{"compound": "hexagonal DyTaN₂", "space_group": "P6₃/mmc", "method": "r²SCAN", "remark": "4f levels left out", "computed band gap [eV]": 0.00}
{"compound": "yellow HgI₂", "space_group": "Cmc2₁", "method": "HSE06+D3", "computed band gap [eV]": 2.61, "measured": "band gap 2.39 eV (β)"}
{"compound": "cubic La₄OTe₄", "space_group": "P-43m", "method": "r²SCAN+rVV10", "computed band gap [eV]": 0.00}
{"compound": "monoclinic Li₂CdF₄", "space_group": "C2/m", "method": "HSE06", "computed band gap [eV]": 6.60}
{"compound": "rhombohedral K₄ZnBi₂", "space_group": "R-3m", "method": "r²SCAN+rVV10", "computed band gap [eV]": 0.82}
{"compound": "tetragonal Pd₂OCl₂", "space_group": "I4₁/amd", "method": "rev-vdW-DF2", "computed band gap [eV]": 0.74}
{"compound": "rhombohedral Bi₂SnS₄", "space_group": "R-3m", "method": "HSE06", "computed band gap [eV]": 1.13, "measured": "Bi2SnS4 (hexagonal): band gap 0.54 eV"}
{"compound": "rhombohedral CaTeCl₆", "space_group": "R-3", "method": "r²SCAN+rVV10", "computed band gap [eV]": 3.17}